First-principles data

PET-OMat-S (machine-learned potential) run on In5GaAs3Sb3 in Pmm2, +1.5% biaxial strain in the (100) plane finished: V/N = 32.6 A^3/atom
DFT-r2SCAN run on C4H7I2NTe2 in Cc (remark: doubtful) finished: CBM effective mass = 2.52 m_0